| formula | space group | system | method | remark | result | experiment |
|---|---|---|---|---|---|---|
| Cu3PdN | No. 221 | - | PBE | - | average DOS within approximately ±0.4 eV of the Fermi level 0.139 states/eV per atom | - |
| ordered Ta1.5Nb0.5ZrSn | No. 6 | - | LAK | - | average DOS within approximately ±0.4 eV of the Fermi level 1.039 states/eV per atom | - |
| ordered Mo0.5W0.5N | No. 187 | - | r2SCAN | - | average DOS within approximately ±0.4 eV of the Fermi level 0.547 states/eV per atom | - |
| ordered TiGa0.25Al0.75 | No. 65 | neutral Al vacancy (V_Al) (next to 3 Al, 1 Ga and 8 Ti), 32-atom cell | PBE | - | average DOS within approximately ±0.4 eV of the Fermi level 0.874 states/eV per atom | - |
| Ge2Si9C | No. 156 | - | GFN1-xTB (tight binding) | doubtful: the average over energy may be far from the value at the Fermi level itself, and can even change the other way | average DOS within approximately ±0.4 eV of the Fermi level 0.154 states/eV per atom | - |
| VNbO4 | No. 109 | - | AM05 | - | average DOS within approximately ±0.4 eV of the Fermi level 0.428 states/eV per atom; electron spin polarization in an energy window around EF 90.77 %; maximum spin magnetic moment on a single atom 1.684 μ_B | - |
| ordered Si0.5Ge0.25Sn0.25 | No. 160 | Bi substituting for Sn (Bi_Sn), 1 in 7 | PBEsol | doubtful | average DOS within approximately ±0.4 eV of the Fermi level 0.186 states/eV per atom | - |
| PdSe2 | Pa-3 | neutral Pd-on-Se antisite, 24-atom cell | r2SCAN | - | average DOS within approximately ±0.4 eV of the Fermi level 0.574 states/eV per atom | - |
| ThAu | No. 63 | neutral Au interstitial (Au_i), 24-atom cell | r2SCAN | - | average DOS within approximately ±0.4 eV of the Fermi level 0.857 states/eV per atom | - |
| orthorhombic osmium diboride | - | C substituting for B (C_B), 25% C | MS2 | - | average DOS within approximately ±0.4 eV of the Fermi level 0.185 states/eV per atom | - |
| SrAg2As2 | No. 139 | - | RPBE+D3 | - | average DOS within approximately ±0.4 eV of the Fermi level 0.352 states/eV per atom | - |
| Au | Fm-3m | - | r²SCAN+rVV10 | doubtful | average DOS within approximately ±0.4 eV of the Fermi level 0.335 states/eV per atom | - |
| SrCuSb | No. 194 | - | r2SCAN | doubtful | average DOS within approximately ±0.4 eV of the Fermi level 0.089 states/eV per atom | - |
| manganese ditelluride | No. 205 | - | PBE | - | average DOS within approximately ±0.4 eV of the Fermi level 0.723 states/eV per atom; electron spin polarization in an energy window around EF -22.70 %; maximum spin magnetic moment on a single atom 3.288 μ_B | ordered moment = 5 μB (pyrite, for Mn) |
| ordered Ta0.5Nb2.5CN2 | No. 1 | - | SCAN | - | average DOS within approximately ±0.4 eV of the Fermi level 0.331 states/eV per atom | - |
| TiV3Al2C2 | No. 156 | neutral Al on the Ti site (Al_Ti), 32-atom cell | revPBE | - | average DOS within approximately ±0.4 eV of the Fermi level 0.495 states/eV per atom | - |
| ThCr2Si2-type BaPd2As2 | I4/mmm | Y substituting for Ba, 1 in 5 | r2SCAN | - | average DOS within approximately ±0.4 eV of the Fermi level 0.412 states/eV per atom | - |
| Li3Ag | No. 225 | neutral Li vacancy (V_Li) (next to 8 Li), 32-atom cell | LDA | - | average DOS within approximately ±0.4 eV of the Fermi level 0.361 states/eV per atom | - |
| Ti2CN | No. 164 | - | PBEsol | - | average DOS within approximately ±0.4 eV of the Fermi level 0.281 states/eV per atom | - |
| tungsten tetraboride | No. 71 | under +1.5% of biaxial strain in the (001) plane | r²SCAN+SOC | - | average DOS within approximately ±0.4 eV of the Fermi level 0.098 states/eV per atom | - |
| ordered In0.5Ga0.5Sb | No. 8 | - | PBEsol | - | average DOS within approximately ±0.4 eV of the Fermi level 0.417 states/eV per atom | - |
| PtCo2Ni | No. 156 | - | LDA | - | average DOS within approximately ±0.4 eV of the Fermi level 1.061 states/eV per atom; electron spin polarization in an energy window around EF -48.89 %; maximum spin magnetic moment on a single atom 1.726 μ_B | - |
| alpha-molybdenum disilicide | - | - | PBE | - | average DOS within approximately ±0.4 eV of the Fermi level 0.117 states/eV per atom | - |
| WC-type tungsten mononitride | - | neutral W vacancy (V_W), 36-atom cell | PBEsol | - | average DOS within approximately ±0.4 eV of the Fermi level 0.419 states/eV per atom | - |
| Hf2CoNi3Si4 | Cm | - | PBEsol | - | average DOS within approximately ±0.4 eV of the Fermi level 0.616 states/eV per atom | - |
| WIrO4 | No. 109 | neutral W vacancy (V_W), 24-atom cell | PBEsol | - | average DOS within approximately ±0.4 eV of the Fermi level 0.415 states/eV per atom | - |
| R8 germanium | No. 148 | - | PBE | - | average DOS within approximately ±0.4 eV of the Fermi level 0.144 states/eV per atom | - |
| Sn2Si4C3Ge3 | No. 156 | neutral Sn on the Si site (Sn_Si) (site 1 of 4), 36-atom cell | PBEsol | - | average DOS within approximately ±0.4 eV of the Fermi level 0.134 states/eV per atom | - |
| Ag2LiZn | P4/mmm | - | PBEsol | doubtful | average DOS within approximately ±0.4 eV of the Fermi level 0.313 states/eV per atom; ΔH_mix relative to AgZn (Pm-3m) and AgLi (Pm-3m) -43.47 meV atom⁻¹ | - |
| WTi3Si3Ge | No. 6 | neutral Ge on the W site (Ge_W), 32-atom cell | r2SCAN | - | average DOS within approximately ±0.4 eV of the Fermi level 0.517 states/eV per atom | - |
| ordered NbW0.5Mo0.5Se4 | No. 25 | neutral Nb vacancy (V_Nb) (site 2 of 2), 24-atom cell | r²SCAN+rVV10 | - | average DOS within approximately ±0.4 eV of the Fermi level 0.261 states/eV per atom | - |
| PtAgCu3 | No. 160 | neutral Ag on the Pt site (Ag_Pt), 35-atom cell | r²SCAN+SOC | - | average DOS within approximately ±0.4 eV of the Fermi level 0.341 states/eV per atom | - |